First-principles data

Formula  Space group  Case  Functional  Remark  Defect–dislocation interaction energy at defect charge q = 0, with attraction counted as positive [eV]
elemental silicon (Si)  Fd-3m  niobium replacing silicon at the Shockley partial of 90° character, Burgers vector 1/6⟨112⟩, line along ⟨110⟩, glide plane (111), core structure: glide set, with the double-period reconstruction, one defect per 15.4 Å of line  dielectric-dependent r²SCAN hybrid on r²SCAN geometries  the same calculation in r2SCAN missed its lab check  1.40